DFT results

ωB97M-V/SMD//B3LYP-D4 run on aqueous oxidation of the Si-Si bond of SiF-Si at a corner of a ten-atom cage cut from silicon and capped with H, as on a (111) face (a cluster model of silicon) by H2SO5, extra explicit H2O: 3, etchant: 1 M and preassociated, oxidation: single-step (remark: this method missed its lab check) finished: electronic energy ΔE of the prereaction complex referenced to the free reactants = -24.4 kJ/mol, electronic energy of the transition state relative to the separated reactants (2 Si-O bonds form, Si-Si breaks, O-O breaks and 2 H transfers) = 55.9 kJ/mol, ΔE_elec of the product complex vs. separated reactants = -534.1 kJ/mol
optB86b-vdW on r²SCAN geometries run on Mo3Si [Pm-3n], Ru on Si's site (remark: not checked against measurements) finished: solution energy of Ru relative to bulk Ru and bulk Si = 1.72 eV
r2SCAN run on an α-In2Se3-type monolayer of Ga2O3, in a form that is polar, but stacked as AbBaC, on the polar form's lattice (remark: not checked against measurements) finished: total energy minus that of the polar structure = 2.24 meV per 5-atom cell
r²SCAN on HSE06 geometries run on Si2N2O [Cmc21, orthorhombic], Al_Si–P_Si pair, charge -1, spin 1/2, about C1 symmetry, nucleus: Al with 1 O at 1.78 Å and 3 N at 1.82 to 1.84 Å, part of the defect, 2.9 Å from the atom with the most spin (remark: this charge is never the stable one; the isotropic part lacks core polarization) finished: ²⁷Al isotropic hyperfine coupling constant = -8.97 MHz, ²⁷Al anisotropic hyperfine constant b (A∥ = a + 2b) = 0.30 MHz
r²SCAN molecular dynamics run on clean (110) surface of molybdenum, one impact of a neutral 5 eV Cl atom, incidence along the surface normal, impact parameter 0.87 Å with respect to first-layer Mo and 0.84 Å with respect to Mo at 2.1 Å depth, surface temperature 0 K, depth counted downward from the top host atom (remark: one trajectory, not a mean) finished: nearest-neighbor distance of the projectile at t = 72.8 fs = 2.46 angstrom, nearest-neighbor distance of the projectile at t = 177 fs = 2.87 angstrom, nearest-neighbor distance of the projectile at t = 299.5 fs = 2.43 angstrom, nearest-neighbor distance of the projectile at t = 415.9 fs = 3.03 angstrom, nearest-neighbor distance of the projectile at t = 612.8 fs = 2.31 angstrom
HSE06-D3(BJ)//r²SCAN+rVV10 run on H-terminated Ge(111) (one H per surface Ge atom), etch step (*Ge)GeF3 + HF(g) → *GeH + GeF4(g) (HF breaking the last Ge-Ge back bond), simulation cell of 1.25 nm² (remark: not checked against measurements) finished: reactant adsorption energy (negative if bound) = -0.32 eV, ΣE(isolated products) − ΣE(isolated reactants) = 0.68 eV, adsorbed product complex energy with respect to the isolated reactants = 0.50 eV, desorption energy of the gas-phase product = 0.19 eV
PBEsol run on a-InGaZnO4 surface at a coverage of 6.9 OH/nm², band of the symmetric C-H stretch of CH2 bonded to C and N (2 modes per cell) at the reacting site before the step O-H* + O-SiH2(NEt2)* → (O)2SiH2* + HNEt2 (earlier: SiH2(NEt2)2 binds at O-H and loses NEt2 as HNEt2), in-plane cell area of 1.2 nm² (remark: one small patch, and a learned potential made the glass) finished: ⟨d⟩ of the stretching bonds = 1.108 angstrom
r²SCAN on HSE06 geometries run on α-quartz SiO2 [P3221], Hf on Si's site next to Hf on Si's site, charge +1, spin 1/2, about C1 symmetry, nucleus: Hf with 6 O at 1.90 to 2.84 Å, part of the defect, 2.14 Å from the atom with the most spin finished: site spin magnetisation (Voronoi-cell integration) = -0.020 electrons
HSE06 run on diamond cubic Si, Zn_Si–Co_i pair, most stable configuration of each charge state (remark: the spin is unsure) finished: (-/0) CTL above the VBM = 0.38 eV, pressure coefficient of the energy separation from the VBM up to the (0/-1) level = -4 meV/GPa, pressure coefficient of E_C − ε(0/-1) = -14 meV/GPa
PBEsol (partly with r²SCAN force constants) + T-matrix run on diamond (C), H_C, charge state 0, 1 unpaired spin, H displaced from the lattice site (remark: not checked against measurements; leaves out scattering by the defect's spin or reorientation; from a small supercell, whose images affect the defect strongly) finished: frequency of the lowest phonon-scattering resonance, sharp or broad, determined from scattering phase shifts = 11 THz
harmonic transition-state theory on r²SCAN+rVV10//rev-vdW-DF2 run on Br elimination from adsorbed SiBr2Cl2 to adsorbed SiBrCl2 on Si-terminated ZrSi2(021) (lattice axes c < a < b) (remark: the same calculation in rev-vdW-DF2 missed its lab check on barriers; DFT didn't follow the whole path) finished: log10(k_f/s⁻¹) at 200 °C = 9.8, log10(k_f/s⁻¹) at 300 °C = 10.3, log10(k_f/s⁻¹) at 400 °C = 10.6, common logarithm of the rate constant of the back reaction in s⁻¹ per site, at 300 °C and unit coverages = -6.9, log₁₀ of the surface reaction probability per collision from the gas phase at 300 °C = -3.0
r²SCAN+rVV10 run on non-bridging O bonded to one Si near the a-SiO2/1L MoS2 interface, 2.4 Å into the a-SiO2 from interface 2 (remark: one site in one model; shallow levels aren't counted) finished: ground-state charge for an electron chemical potential at the VBM of monolayer MoS2 = 0.00 e, thermodynamically stable charge state q at E_F = E_c of monolayer MoS2 = -1 e